[AM05] Cd3B2Pb3C2 (space group P-6m2): formation energy = 1.19 eV/atom